Calculated properties

| compound | symmetry | functional | electron effective mass [electron masses] |
|---|---|---|---|
| BAl4Sb5 | Cm | HSE06 | 0.28 |
| Rb2AuI | R3m | PBEsol | 0.36 |